DFT results

When Rb4AgCl7 (space group C2/m) is calculated with r2SCAN+rVV10, the calculated bandgap is 0.00 eV.